DFT results

tetragonal Y4CO2N (I4/mmm) by DFT-r2SCAN → 2p-projected electron count per N site in the occupied bands 4.2, barycentre of the filled part of the N 2p band referenced to the Fermi energy -3.57 eV
tetragonal Sc2RuAl (P4/mmm) by DFT-r2SCAN → E_form -0.56 eV atom⁻¹
tetragonal SrZn2In2 (I4/mmm) by DFT-r2SCAN → wavelength of the dip in reflectivity 480 nm, dip reflectance 53 %
orthorhombic V5WAl2 (Pbam) by DFT-r2SCAN → E_form -0.16 eV atom⁻¹